{"formula": "CoNiPt₄", "sg": "P4/mmm", "xc": "r²SCAN", "Co 3d electron count per atom (filled states)": 7.6, "mean energy of the filled cobalt 3d states measured from the Fermi level [eV]": -2.87, "Ni 3d electron count per atom (filled states)": 8.7, "mean energy of the filled nickel 3d states measured from the Fermi level [eV]": -2.36, "Pt 5d electron count per atom (filled states)": 9.0, "mean energy of the filled platinum 5d states measured from the Fermi level [eV]": -3.51}
{"formula": "NH₄(H₂O₂)F", "sg": "Pnma", "xc": "r²SCAN+rVV10", "N 2p electron count per atom (filled states)": 4.2, "barycentre of the filled part of the N 2p band referenced to the valence band edge Ev [eV]": -7.01, "H 1s electron count per atom (filled states)": 0.4, "barycentre of the filled part of the H 1s band referenced to the valence band edge Ev [eV]": -7.14, "O 2p electron count per atom (filled states)": 4.5, "barycentre of the filled part of the O 2p band referenced to the valence band edge Ev [eV]": -3.86}
{"formula": "RuRhCuSi", "sg": "F4̄3m", "xc": "r²SCAN", "Ru 4d electron count per atom (filled states)": 7.6, "mean energy of the filled ruthenium 4d states measured from the Fermi level [eV]": -2.54, "Rh 4d electron count per atom (filled states)": 8.4, "mean energy of the filled rhodium 4d states measured from the Fermi level [eV]": -2.99, "Cu 3d electron count per atom (filled states)": 9.7, "mean energy of the filled copper 3d states measured from the Fermi level [eV]": -2.93}
{"formula": "Y₂Ni₂Ga", "sg": "C2/c", "xc": "r²SCAN", "Ga 4p electron count per atom (filled states)": 2.6, "mean energy of the filled gallium 4p states measured from the Fermi level [eV]": -2.56}